Simulation summary

formula, space group, functional, ΔH_mix relative to SrAuO2 (C2/m) and SrAgO2 (C2/m) [meV atom⁻¹]
Sr2AgAuO4, "C2/m, #12", DFT-LDA, 8.321